Simulation summary

hydroxylated m-HfO₂(001) with 7.6 bridging OH/nm², band of the O-H stretch of weakly hydrogen-bonded OH bonded to two Hf (one mode per cell) at the reacting site before the step O-H* + O-MoO2Cl* → (O)2MoO2* + HCl (earlier: MoO2Cl2 binds at O-H and loses Cl as HCl), 1.1 nm² cell by rev-vdW-DF2 (remark: not checked against measurements) → absolute IR intensity A per cell (E-field perpendicular to the surface) 33 km/mol
amorphous SiO2 with 4.1 OH per nm², band of the Si-O stretch of OH bonded to Si (mixed with the Si-O stretch of O bonded to Ru and Si; the higher in wavenumber of 2 such; one mode per cell) at the reacting site after the step O-H* + O-Ru(EtCp)* → (O)2Ru* + EtCpH (earlier: Ru(EtCp)(dmpd) binds at O-H and loses dmpd as Hdmpd; dmpd = 2,4-dimethylpentadienyl), 1.5 nm² cell by DFT (PBEsol) (remark: not checked against measurements; one small patch, and a learned potential made the glass; the product may have lower forms) → absolute IR intensity A per cell (E-field perpendicular to the surface) 0.2 km/mol
amorphous InGaZnO₄ slab bearing 6.9 OH per square nanometer of surface, band of the rock of CH3 bonded to N (mixed with the umbrella of CH3 bonded to Si; the highest in wavenumber of 4 such; one mode per cell) at the reacting site before the step O-H* + O-SiMe2(NMe2)* → (O)2SiMe2* + HNMe2 (earlier: SiMe2(NMe2)2 binds at O-H and loses NMe2 as HNMe2), 1.2 nm² cell by r²SCAN+rVV10 (remark: not checked against measurements; one small patch, and a learned potential made the glass) → absolute IR intensity A per cell (E-field perpendicular to the surface) 1.8 km/mol
adsorbate-free Ru(0001), band of the umbrella of CH3 bonded to C (2 modes per cell) at the reacting site after the step ZnEt* → Zn* + Et* (earlier: ZnEt2 dissociates at its bond to Et), 1.0 nm² cell by r²SCAN+rVV10 (remark: not checked against measurements; the product may have lower forms) → absolute IR intensity A per cell (E-field perpendicular to the surface) 0.6 km/mol
β-Si₃N₄(0001) covered with NH₂ (6.0 nm⁻²) and NH (6.0 nm⁻²), band of the Si-Cl stretch of Cl bonded to Si (one mode per cell) at the reacting site after the step N-H* + SiMe3Cl → N-SiMe2Cl* + CH4, 1.5 nm² cell by HSE06-D3(BJ) (remark: not checked against measurements; the product may have lower forms; less sure, as it couples to atoms that were held) → absolute IR intensity A per cell (E-field perpendicular to the surface) 4.8 km/mol
otherwise H-terminated Si(001)-2×1, band of the umbrella of SiH3 bonded to Si (one mode per cell) at the reacting site after the step Si2H6(g) → SiH3* + SiH3* (at the two atoms of one dimer (bare Si and bare C)), 2.4 nm² cell by DFT (PBEsol) (remark: not checked against measurements; the product may have lower forms; rough, from few k-points) → absolute IR intensity A per cell (E ∥ surface, both directions summed) 75 km/mol
adsorbate-free Ir(111), band of the skeletal bend at C bonded to three C and Pt (mixed with the skeletal bend at CH bonded to two C, Ir and Pt; Ir-C stretch of CH2 bonded to C and Ir; the 2nd highest in wavenumber of 3 such; one mode per cell) at the reacting site after the step Pt(MeCp)Me3 → C9H15Pt* + H* (Pt(MeCp)Me3 dissociates at a C-H bond of the ring's methyl), 1.0 nm² cell by r²SCAN+rVV10 (remark: not checked against measurements; the product may have lower forms) → absolute IR intensity A per cell (E-field perpendicular to the surface) 4.2 km/mol
hydroxyl-covered (0001) face of alpha-Al₂O₃ with 15.3 bridged OH groups/nm², band of the O-H stretch of weakly hydrogen-bonded OH bonded to two Al (the lower in wavenumber of 2 such; one mode per cell) at the reacting site before the step O-SiMe3* + AlMe3 → O-AlMe2* + SiMe4 (earlier: SiMe3(NMe2) binds at O-H and loses NMe2 as HNMe2), 1.4 nm² cell by rev-vdW-DF2 (remark: not checked against measurements) → absolute IR intensity A per cell (E-field perpendicular to the surface) 4.0 km/mol
pristine rutile TiO₂(110) surface, band of the symmetric Mo-O stretch of O bonded to Mo and two Ti (mixed with the Mo-O stretch of O bonded to Mo and Ti; one mode per cell) at the reacting site after the step MoO2Cl2 → MoO2Cl* + Cl*, 1.1 nm² cell by DFT (PBEsol) (remark: not checked against measurements; the product may have lower forms; less sure, as it couples to atoms that were held; rough, from few k-points) → absolute IR intensity A per cell (E ∥ surface, both directions summed) 570 km/mol